Simulation summary

tetragonal AgScCr2O8 in I-4m2, p-type transport; HSE06 + SOC; thermopower S with 1e+18 carriers/cm³ at 300 K: 611 uV/K; thermopower S with 1e+19 carriers/cm³ at 300 K: 413 uV/K; thermopower S with 1e+20 carriers/cm³ at 300 K: 223 uV/K; thermopower S with 1e+21 carriers/cm³ at 300 K: 76 uV/K
BaBiO(AsO4) in P-1, holes; r2SCAN + SOC; thermopower S with 1e+18 carriers/cm³ at 300 K: 639 uV/K; thermopower S with 1e+19 carriers/cm³ at 300 K: 442 uV/K; thermopower S with 1e+20 carriers/cm³ at 300 K: 249 uV/K; thermopower S with 1e+21 carriers/cm³ at 300 K: 92 uV/K